clean c-TaN(100), distorted, reaction Mo(PhEt)2 → C16H19Mo* + H* (by C-H scission, on the surface's metal atoms; Mo(PhEt)2 = bis(ethylbenzene)molybdenum), A = 1.54 nm² per cell | r2SCAN+rVV10 (remark: a structure isn't fully relaxed; the ideal slab's distortion is peculiar to this cell) | Bader charge of the reacting C atom at the transition state -0.47 e | Bader charge of the reacting H atom at the transition state -0.14 e
clean Ru(0001) surface, reaction Hf(NMe2)4 → C8H23HfN4* + H* (by C-H scission; Hf(NMe2)4 = tetrakis(dimethylamido)hafnium) at a full inhibitor layer of 1-hexene (bound by BuCHCH2 → C6H11* + ½ H2; 4.4 per nm²), A = 1.57 nm² per cell | r2SCAN+rVV10 (remark: the inhibitors move aside, over an unknown barrier) | Bader charge of the reacting C atom at the transition state 0.25 e | Bader charge of the reacting H atom at the transition state -0.02 e
bare TiN(100) slab, reaction MoO2(acac)2 → C10H13MoO6* + H* (by C-H scission, on the surface's metal atoms; MoO2(acac)2 = bis(acetylacetonato)dioxomolybdenum), A = 1.78 nm² per cell | r2SCAN+rVV10 (remark: crowded by its periodic images) | Bader charge of the reacting C atom at the transition state -0.03 e | Bader charge of the reacting H atom at the transition state -0.30 e
bare W(110), reaction Hf(NMe2)4 → C8H23HfN4* + H* (by C-H scission; Hf(NMe2)4 = tetrakis(dimethylamido)hafnium) at a full inhibitor layer of (dimethylamino)dimethyl(octyl)silane (bound by SiMe2(nOct)(NMe2) → SiC11H26N* + CH3*; 1.3 per nm²), less one molecule per cell,, 1.48 nm² cell | r2SCAN+rVV10 | Bader charge of the reacting C atom at the transition state 0.22 e | Bader charge of the reacting H atom at the transition state -0.20 e
clean Co(0001) surface, reaction C4H7O* + H2 → butanal + H* at a full inhibitor layer of butanal (bound by butanal → C4H7O* + ½ H2; 6.1 per nm²), A = 1.47 nm² per cell | r2SCAN+rVV10 (remark: the reference surface relaxed to a lower form; the surface rearranged as it relaxed) | Bader charge of the reacting C atom at the transition state 0.36 e | Bader charge of the reacting O atom at the transition state -1.13 e
clean Rh(111) surface, reaction Ru(tmm)(CO)3 → C7H5O3Ru* + H* (by C-H scission; Ru(tmm)(CO)3 = tricarbonyl(trimethylenemethane)ruthenium) at a full inhibitor layer of aniline (bound by aniline → C6H6N* + ½ H2; 3.0 per nm²), A = 0.99 nm² per cell | r2SCAN+rVV10 (remark: r2SCAN+rVV10's magnetism here may be an artefact) | Bader charge of the reacting C atom at the transition state -0.22 e | Bader charge of the reacting H atom at the transition state 0.01 e
clean amorphous HfO2, reaction Ru(tmm)(CO)3 → RuC7H6O3* (in which its C bonds to the surface's O; Ru(tmm)(CO)3 = tricarbonyl(trimethylenemethane)ruthenium), A = 1.19 nm² per cell | r2SCAN+rVV10 (remark: one patch of a glass that a learned potential made) | Bader charge of the reacting C atom at the transition state 1.06 e
clean Pt(111) surface, reaction Ru(EtCp)(dmpd) → C14H19Ru* + H* (by C-H scission; Ru(EtCp)(dmpd) = (2,4-dimethylpentadienyl)(ethylcyclopentadienyl)ruthenium), A = 1.07 nm² per cell | r2SCAN+rVV10 (remark: crowded by its periodic images; its electronic state is in doubt) | Bader charge of the reacting C atom at the transition state -0.17 e | Bader charge of the reacting H atom at the transition state 0.04 e
clean Cu(111) surface, reaction C6H9* + H2 → BuCCH + H* at a full inhibitor layer of 1-hexyne (bound by BuCCH → C6H9* + ½ H2; 6.1 per nm²), A = 1.48 nm² per cell | r2SCAN+rVV10 | Bader charge of the reacting C atom at the transition state -0.13 e
bare NiSi(010) surface, indexed in Pnma with b as the shortest axis, reaction Hf(NMe2)4 → C8H23HfN4* + H* (by C-H scission; Hf(NMe2)4 = tetrakis(dimethylamido)hafnium) at a full inhibitor layer of aniline (bound by aniline → C6H6N* + H*; 2.7 per nm²), A = 1.13 nm² per cell | r2SCAN+rVV10 (remark: the slab has a lower form) | Bader charge of the reacting C atom at the transition state 0.56 e | Bader charge of the reacting H atom at the transition state -0.55 e
native cobalt oxide, modelled as wurtzite CoO(0001) with 5.7 bridging OH/nm², reaction C2H5O* → C2H4O + H* at a full inhibitor layer of ethanol (bound by EtOH + OH* → C2H5O* + H2O; 5.7 per nm²), A = 1.40 nm² per cell | r2SCAN+rVV10 (remark: an unconfirmed saddle; the saddle may be that of another motion) | Bader charge of the reacting C atom at the transition state 0.96 e | Bader charge of the reacting H atom at the transition state -0.46 e